Formula & Space group & Case & Functional & Calculated band-gap energy [eV] \\
\hline
InAu2Al2P5 & C2221, #20 & - & HSE12s & 0.00 \\
AlBiSe & P21/m, #11 & - & rev-vdW-DF2 & 0.42 \\
Nb3VCr2Co2 & Fmm2, #42 & - & r2SCAN & 0.00 \\
Li2CdTe2 & P21/m, #11 & at 1.5 GPa & evGW@r2SCAN & 2.14 \\
CoPt2Ni8 & C2/m, #12 & +0.5% biaxial strain in the (010) plane & HSE06 & 0.00 \\
TiGeO4 & Cm & - & DD-r2SCANH & 4.76 \\
WNb2Cr2N5 & Imm2, #44 & - & r2SCAN & 0.00 \\
ordered Cs0.5Rb0.5H & P4/mmm, #123 & +2.4% biaxial strain in the (110) plane & LDA & 2.09 \\